compound  space group  theory  result
monoclinic Rb2MnPu2Se6  C2/m  r2SCAN+rVV10  shortest Mn–Se bond length 2.71 angstrom; shortest Pu–Se bond length 2.83 angstrom; shortest Rb–Se bond length 3.41 angstrom
Ca2Sc2Ge2O  I4/mmm  r2SCAN meta-GGA  shortest Sc–O bond length 2.16 angstrom; shortest Ca–O bond length 2.66 angstrom; shortest Sc–Ge bond length 2.90 angstrom
tetragonal LuFe2Si2  I4/mmm  r2SCAN meta-GGA  nearest-neighbour Si–Si distance 2.34 angstrom; shortest Fe–Si bond length 2.38 angstrom; shortest Lu–Si bond length 2.92 angstrom
orthorhombic CsAlVF6  Imma  r2SCAN+U  shortest Al–F bond length 1.79 angstrom; shortest V–F bond length 2.06 angstrom; shortest Cs–F bond length 2.99 angstrom